DFT results

At the DFT (r2SCAN) level, an O atom (bonded to 1 Ga and 3 Zn; to 1 Ga and 2 Zn without the defect; 3.19 Å from the defect) at interstitial H (charge +1; as a hydroxyl; nearest metals Zn at 2.4 Å, Zn at 2.4 Å, Zn at 2.6 Å, Ga at 2.8 Å and Zn at 2.8 Å) in a-InGaZnO (In:Ga:Zn = 1:3:6) (remark: such values missed their lab check; a learned potential made the glass; includes a lasting rearrangement of the glass) shows a ¹⁷O NMR quadrupolar coupling parameter C_Q of -3.12 MHz and an electric field gradient asymmetry parameter of 0.87.

At the HSE06 on r2SCAN geometries level, an O atom (bonded to 2 In, 1 Ga and 1 Zn at 1.93 to 2.36 Å) in a-InGaZnO (In:Ga:Zn = 1:4:1) (defect-free, quenched sample 3) (remark: such values missed their lab check; a learned potential made the glass) shows a ¹⁷O NMR quadrupolar coupling parameter C_Q of 4.15 MHz.